* Cd2SeS (Cm): r²SCAN+rVV10+SOC (remark: doubtful: it includes the strain energy of another functional's geometry) formation energy referenced to the P63mc phases of CdSe and CdS 2.464 meV/atom